DFT results

Crystal	Case	Method	Remark	log10 of the forward rate coefficient in s⁻¹ at 200 °C	log10 of the forward rate coefficient in s⁻¹ at 300 °C	log10 of the forward rate coefficient in s⁻¹ at 400 °C
reaction Ru(acac)2(CO)2* → Ru(CH3C(O)CHC(CH2)O)(acac)(CO)2* + H* on Ru(0001)	acac: acetylacetonate	harmonic transition-state theory on RPBE//rev-vdW-DF2	the reactant is unbound in this method, so this means little	13.0	13.0	13.1